{"compound": "cubic IrPt3", "space_group": "Pm-3m", "method": "LDA", "remark": "doubtful: it includes the strain energy of another functional's geometry", "alloy formation energy referenced to the Fm-3m phases of platinum and iridium [meV per atom]": 82.34}